rev-vdW-DF2 predicts that the surface reaction (CH3)2NNH2* → N(CH3)2* + NH2* on Mo(110) precovered with 2.3 (Cp)/nm² (1.75 nm² cell) has a N-N distance in the transition state (breaking bond) of 1.78 Å, a magnitude of the transition state's imaginary frequency (rigid slab) of 538 cm-1, a net Bader charge on the adsorbate in the transition state of -0.23 e and a zero-point correction to the forward barrier of -0.10 eV.
rev-vdW-DF2 predicts that the surface reaction N2O_ads → NO_ads + N_ads on Ru(0001) with 9.8 × 10¹⁴ cm⁻² of preadsorbed O (1.02 nm² cell) (remark: the barrier may be too high, as the path starts above the reactants' lowest state) has a N-N distance in the transition state (breaking bond) of 1.92 Å, a magnitude of the transition state's imaginary frequency (rigid slab) of 41 cm-1, a net Bader charge on the adsorbate in the transition state of -0.55 e and a zero-point correction to the forward barrier of -0.06 eV.